Calculated properties

## orthorhombic RuTiSi4 (F222)
r²SCAN results
magnetization M: 0.00 μB/atom

## orthorhombic MgCuO2 (Cmme)
r²SCAN+U results
magnetization M: 0.00 μB/atom

## monoclinic MgLiNaSiS4 (Pc)
r²SCAN+rVV10 results
magnetization M: 0.00 μB/atom

## tetragonal Zn3Si2As6H4 (I-42d)
r²SCANh results
magnetization M: 0.00 μB/atom

## tetragonal CuLi2Si2 (I4_1/amd)
r²SCAN results
magnetization M: 0.00 μB/atom

## monoclinic Ba3P2S8 (barium orthothiophosphate) (P2_1/c)
r²SCAN+rVV10 results
magnetization M: 0.00 μB/atom

## rhombohedral Sr2EuP2O8 (R-3m)
r²SCAN+rVV10 results
remark: the magnetic order is undecided
magnetization M: 0.54 μB/atom

## orthorhombic RuPaGe (Pnma)
r²SCAN results
magnetization M: 0.00 μB/atom

## HgP2 (P63/mmc)
optB86b-vdW results
magnetization M: 0.00 μB/atom

## Be15AlC8 (F-43m)
r²SCAN results
magnetization M: 0.00 μB/atom

## monoclinic TaZr4N7 (C2/m)
HSE results
magnetization M: 0.00 μB/atom

## cubic Rb4Zn6Ga4SiBi12 (I-43m)
r²SCAN results
magnetization M: 0.00 μB/atom

## KMgI3 (Pnma)
r²SCAN+rVV10 results
magnetization M: 0.00 μB/atom

## trigonal WAl2SiON4 (P3m1)
r²SCAN+rVV10 results
magnetization M: 0.00 μB/atom

## ThNiSn (F-43m)
r²SCAN results
magnetization M: 0.00 μB/atom

## ScCo4In (F-43m)
revTPSS results
magnetization M: 0.75 μB/atom